Computed values

SnAg<sub>12</sub>Te<sub>7</sub> (R-3)
functional: r²SCAN+rVV10
nearest neighbours (Ag–Te): 2.74 Å
nearest neighbours (Sn–Te): 3.13 Å

K3Cu2NiBr9 (C2/m)
functional: r²SCAN+U+rVV10
electrons per atom (filled shells, Br 4p): 5.6
band centre from the valence band top (filled shells, Br 4p): -1.85 eV